Computed values

1. Ga5AlN2As4 in Cm, no. 8: SCAN (remark: doubtful: it includes the strain energy of another functional's geometry) formation energy -0.27 eV per atom
2. Sn2SeTe in Cm, no. 8: rev-vdW-DF2 formation energy -0.36 eV per atom
3. Mn2NiMoO6 in R3, no. 146: r2SCAN-L (remark: doubtful) calculated band gap 0.00 eV
4. Al5As4Sb in Imm2, no. 44: r2SCAN50 calculated smallest direct gap 3.563 eV
5. Ta7W in R-3m: MS-B86bl density of states within about 0.2 eV of the Fermi level 1.124 states/eV per atom
6. caesium uranyl chloride in C2/m, no. 12, +1.5% biaxial strain in the (010) plane: DFT (PBEsol) static dielectric constant 7.4
7. Hg3ZnSe2Te2 in R3m, no. 160, on the lattice of Cd3ZnSe2Te2: HLE17 calculated band gap 0.00 eV
8. ZrIr7 in Fm-3m, no. 225, +2% uniaxial strain along [110], other dimensions held: DFT (PBEsol) density of states within about 0.2 eV of the Fermi level 0.759 states/eV per atom, energy relative to the unstrained cell 10.80 meV/atom, uniaxial stress, positive in tension 11.54 GPa
9. FeBi2F8 in C2/m, +1% biaxial strain in the (001) plane: HSE06 hybrid DFT largest spin moment on one atom 3.601 μB, energy relative to the unstrained cell 1.023 meV/atom, mean in-plane stress, positive in tension 1.072 GPa
10. Ni12AlP3 in P4/mmm, no. 123, at 12 GPa: HISS density of states within about 0.4 eV of the Fermi level 0.330 states/eV per atom
11. samarium orthoarsenate in I41/a, no. 88: DFT (PBEsol) (remark: doubtful) shortest distance from O to its first shell of neighbours 1.709 Å, longest distance from O to its first shell of neighbours 1.709 Å
12. TaV2 in Cmmm, no. 65: PBEsol+DMFT largest lasting moment of a d shell in the paramagnet 0.429 μB, largest instantaneous moment of a d shell 1.928 μB, mass enhancement of the quasiparticles 1.309
13. 2H-LiTaS2 in P63/mmc, no. 194, -0.5% uniaxial strain along [1-100]: PET-OMAD-S (machine-learned potential) energy relative to the unstrained cell 0.219 meV/atom, uniaxial stress, positive in tension -0.872 GPa
14. MgZn3Se4 in P-43m, no. 215: DFT (PBEsol) elastic constant C44 32.65 GPa, Poisson's ratio (Hill average) 0.325, longitudinal speed of sound in a polycrystal 4.376 km/s, transverse speed of sound in a polycrystal 2.229 km/s, elastic Debye temperature 260.5 K
15. V9Cr4 in R-3m, no. 166: HSE06 hybrid DFT (remark: doubtful: it includes the strain energy of another functional's geometry) formation energy 0.61 eV per atom
16. 1T-vanadium(IV) sulfide, -0.5% biaxial strain in the (10-10) plane: PBEsol+DMFT largest lasting moment of a d shell in the paramagnet 0.358 μB, largest instantaneous moment of a d shell 1.819 μB, mass enhancement of the quasiparticles 1.355